DFT results

barium squarate in I4/mcm by DFT (r2SCAN) => theoretical density 3.29 g/cc, energy above the convex hull of competing phases 320 meV per atom, cohesive energy of the solid 6.14 eV/atom
Ti2IrCuSn2 in I-42d by DFT (r2SCAN) => theoretical density 8.65 g/cc, energy above the convex hull of competing phases -51 meV per atom, cohesive energy of the solid 5.00 eV/atom
spinel zinc rhodate by DFT (r2SCAN) => theoretical density 7.20 g/cc, energy above the convex hull of competing phases -37 meV per atom, cohesive energy of the solid 4.53 eV/atom
Tc2Os7C in P-6m2 by DFT (r2SCAN) => theoretical density 19.39 g/cc, energy above the convex hull of competing phases 49 meV per atom, cohesive energy of the solid 7.71 eV/atom, electronic DOS g(EF) 0.54 per eV per atom
CsAsTeO6 in P312 by DFT (r2SCAN) => theoretical density 4.75 g/cc, energy above the convex hull of competing phases -40 meV per atom, cohesive energy of the solid 3.94 eV/atom
bismuth tellurium chloride in P21/m by r2SCAN+rVV10 => theoretical density 6.10 g/cc, energy above the convex hull of competing phases 36 meV per atom, cohesive energy of the solid 2.80 eV/atom
Pt4Al5Si3 in I-42m by DFT (r2SCAN) => theoretical density 8.40 g/cc, energy above the convex hull of competing phases 11 meV per atom, cohesive energy of the solid 5.39 eV/atom, electronic DOS g(EF) 0.35 per eV per atom
Ni3GaSnS2 in R-3m by DFT (r2SCAN) => theoretical density 6.64 g/cc, energy above the convex hull of competing phases 70 meV per atom, cohesive energy of the solid 4.11 eV/atom, electronic DOS g(EF) 0.59 per eV per atom
RbAgTe in P63/mmc by r2SCAN+rVV10 => theoretical density 5.32 g/cc, energy above the convex hull of competing phases -41 meV per atom, cohesive energy of the solid 2.91 eV/atom
calcium tantalum gallium silicate in P321 by DFT (r2SCAN) => theoretical density 4.63 g/cc, energy above the convex hull of competing phases 4 meV per atom, cohesive energy of the solid 6.03 eV/atom [measured: density 4.63 g/cm³ (langasite type, single crystal, 298 K)]
Na2AuPb in F-43m by DFT (r2SCAN) => theoretical density 8.27 g/cc, energy above the convex hull of competing phases 22 meV per atom, electronic DOS g(EF) 0.33 per eV per atom
YIrC in P42/mmc by DFT (LDA) => theoretical density 10.35 g/cc, electronic DOS g(EF) 0.35 per eV per atom
Bi2HgTe4 in R-3m by optB88-vdW => theoretical density 7.97 g/cc, electronic DOS g(EF) 0.04 per eV per atom
Ca2In in Pnma by DFT (r2SCAN) => theoretical density 3.36 g/cc, energy above the convex hull of competing phases -2 meV per atom, cohesive energy of the solid 2.66 eV/atom, electronic DOS g(EF) 0.65 per eV per atom
Sr2Pd2Ag in Immm by DFT (r2SCAN) => theoretical density 6.75 g/cc, energy above the convex hull of competing phases -21 meV per atom, cohesive energy of the solid 3.48 eV/atom, electronic DOS g(EF) 0.30 per eV per atom
caesium tungstate in I-42d by DFT (r2SCAN) => theoretical density 5.37 g/cc, cohesive energy of the solid 5.25 eV/atom